First-principles data

Hf2ZrGeO8 (#160) | BLYP (remark: doubtful) | electron band mass 2.43 m_e
ordered GeS0.5Se0.5, sheet, under an in-plane biaxial strain of -2.4% | DFT (LDA) (remark: doubtful) | electron band mass 0.21 m_e
Mg4ScNbO8 (#82) | DFT-PBE | electron band mass 0.62 m_e
ordered Si0.5Ge0.5O2 (#1) | DFT-PBEsol | electron band mass 0.60 m_e
ordered Hf0.6Ti0.4O2 (#139) | DFT-PBEsol (remark: doubtful) | electron band mass 1.17 m_e
YGa2InN4 (P2/m) | DFT-PBEsol (remark: doubtful: the gap is so narrow that the bands may be inverted) | electron band mass 0.27 m_e
Ba2S3 (#109) | WC | electron band mass 0.64 m_e
CaZn2O3 (#156) | DFT (LDA) | electron band mass 0.28 m_e